Simulation summary

- a-HfO2 with an OH site density of 6.7 sites/nm², reaction O-H* + Hf(OiPr)4 → O-Hf(OiPr)3* + iPrOH (Hf(OiPr)4 = tetraisopropoxohafnium), A = 2.39 nm², P = 10 Pa: transition-state theory on optB88-vdW//r2SCAN+rVV10 (remark: r2SCAN+rVV10 missed its lab check on sticking probabilities; one patch of a glass that a learned potential made) log10(net TOF / s⁻¹) at 150 °C, without competing reactions -0.4, log10(net TOF / s⁻¹) at 250 °C, without competing reactions 3.0, log10(net TOF / s⁻¹) at 350 °C, without competing reactions 4.0, log10(net TOF / s⁻¹) at 450 °C, without competing reactions 4.0